Calculated properties

* RuCo8 (space group I4/mmm, #139): PBEsol (remark: doubtful: two programs disagree under PBEsol) near-Fermi-level density of states (DOS, window half-width ≈ 0.2 eV) 1.485 states/eV per atom, spin polarization P close to the Fermi level -29.09 %
* ZrTiC (space group Pmmn): LDA near-Fermi-level density of states (DOS, window half-width ≈ 0.2 eV) 0.710 states/eV per atom
* V2SSe2Te (space group P3m1, #156): LDA near-Fermi-level density of states (DOS, window half-width ≈ 0.2 eV) 0.891 states/eV per atom, largest single-site spin moment (m_max) 0.023 μB
* Ba2CaNbO6 (space group C2/m), -4.5% uniaxial strain along [100], other dimensions held: HISS near-Fermi-level density of states (DOS, window half-width ≈ 0.2 eV) 0.567 states/eV per atom, E_strain 16.63 meV per atom, uniaxial tensile stress (negative in compression) -9.195 GPa
* W2Co3Cu (space group R-3m, #166): HSEsol (remark: doubtful: the cells may be in different spin or electronic states, so their differences needn't come from the stated change) near-Fermi-level density of states (DOS, window half-width ≈ 0.2 eV) 0.381 states/eV per atom
* Ba2CuTeO6 (space group I4/mmm, #139): PBEsol near-Fermi-level density of states (DOS, window half-width ≈ 0.2 eV) 0.158 states/eV per atom, largest single-site spin moment (m_max) 0.539 μB
* Mn4GaAl (space group Cmmm, #65), biaxially strained by -3.6% in the (001) plane, cell otherwise fixed: PBEsol near-Fermi-level density of states (DOS, window half-width ≈ 0.2 eV) 0.853 states/eV per atom, E_strain 55.10 meV per atom, average in-plane stress (tensile positive) -24.12 GPa
* Ca2ZnNi2 (space group Immm, #71), ε_biax = -0.8% in the (100) plane: OFR2 near-Fermi-level density of states (DOS, window half-width ≈ 0.2 eV) 0.512 states/eV per atom, E_strain 0.829 meV per atom, average in-plane stress (tensile positive) -0.781 GPa
* Mg2GaSn (space group I4/mmm, #139), at the lattice parameters of Mg2AlSn: HISS+SOC near-Fermi-level density of states (DOS, window half-width ≈ 0.2 eV) 0.361 states/eV per atom, Fermi velocity averaged over the Fermi surface 14.45 10⁵ m/s
* Ti2Co (space group I4/mmm, #139), external pressure of 2 GPa: r2SCAN near-Fermi-level density of states (DOS, window half-width ≈ 0.2 eV) 0.762 states/eV per atom, Fermi velocity averaged over the Fermi surface 3.406 10⁵ m/s, spin polarization P close to the Fermi level 2.03 %, largest single-site spin moment (m_max) 1.225 μB
* Ti4NiPd (space group Cmmm, #65), at the lattice parameters of Ti4PdAu: r2SCAN near-Fermi-level density of states (DOS, window half-width ≈ 0.2 eV) 0.856 states/eV per atom
* rock-salt GeC (space group Fm-3m): PBEsol near-Fermi-level density of states (DOS, window half-width ≈ 0.2 eV) 0.424 states/eV per atom, Fermi velocity averaged over the Fermi surface 6.995 10⁵ m/s, structural energy difference relative to the R3m form 782.8 meV per atom
* MgHg3RhNi (space group C2/m, #12), external pressure of 4 GPa: r2SCAN+rVV10 near-Fermi-level density of states (DOS, window half-width ≈ 0.2 eV) 0.405 states/eV per atom
* Au3Cu (space group I4/mmm): r2SCAN+D4 near-Fermi-level density of states (DOS, window half-width ≈ 0.2 eV) 0.266 states/eV per atom, Fermi velocity averaged over the Fermi surface 11.91 10⁵ m/s
* Au (space group Fm-3m), -3% biaxial strain in the (111) plane: HSE06 near-Fermi-level density of states (DOS, window half-width ≈ 0.2 eV) 0.230 states/eV per atom, Fermi velocity averaged over the Fermi surface 16.53 10⁵ m/s, average in-plane stress (tensile positive) -6.419 GPa
* Co2NiSi3 (space group C2/m, #12): r2SCAN near-Fermi-level density of states (DOS, window half-width ≈ 0.2 eV) 0.543 states/eV per atom